Task: estimate the r²SCAN+rVV10//rev-vdW-DF2 result for alpha-V₂C (remark: not checked against measurements).
Answer: heat of formation -0.58 eV per atom
Experiment gives V2C (phase not stated) a formation enthalpy of -147.4 kJ/mol.

Q: What does r²SCAN+rVV10 give for a Pt atom (in C8H13Pt; bonded to 7 C, and to 2 Ru of the surface) of the adsorbed product of the step Pt(MeCp)Me3 → Pt(MeCp)Me2* + Me* on Ru(0001) with a quarter monolayer of atomic oxygen adsorbed at hcp hollows in a (2×2) arrangement (at a coverage of 0.99/nm²) (remark: the product may have lower forms)?
A: The d_min(Pt–C) is 2.08 Å, the longest Pt-C bond distance is 2.44 Å, the shortest adsorbate–surface Pt–Ru distance is 2.76 Å, the largest Pt(adsorbate)–Ru(surface) bond distance is 2.79 Å and the height z (z = 0 at the top heavy atom of the adsorbate-free surface) is 1.4 Å.

Q: What does r2SCAN meta-GGA give for C interstitial migration in Ni₂Si (Pnma, #62) (at the highest-energy transition state for diffusion along [010], C coordinated by 3 Si and 4 Ni)?
A: The nearest C–Si separation is 1.81 Å, the nearest C–Ni separation is 1.86 Å, the shortest distance from C to any Si site of the undistorted host lattice is 1.34 Å and the C jump distance is 1.85 Å.

Q: What does r2SCAN meta-GGA give for an O atom (neighbours Ga at 1.85 Å (which has 3 O), Ga at 1.91 Å (5 O), Ga at 1.95 Å (5 O); 2.91 Å from the defect) at an O vacancy (charge +1; the missing O was bonded to 3 Ga; nearest metals Ga at 1.7 Å, Ga at 2.0 Å, Ga at 2.3 Å, Ga at 3.1 Å and Ga at 3.6 Å) in Ga₂O₃ in the amorphous state (remark: a learned potential made the glass; this form is never the stable one in HSE06)?
A: The local s spin magnetization inside the PAW sphere is 0.006 electrons and the p component of the local spin magnetization in the PAW sphere is 0.056 electrons.